First-principles data

## Li₃Rh₃In₂ (I-42d, No. 122), nonmagnetic calculation
DFT (r2SCAN) results
volumetric mass density: 7.74 g/cm³
cohesive energy: 3.64 eV atom⁻¹
DOS at the Fermi level: 0.28 per eV per atom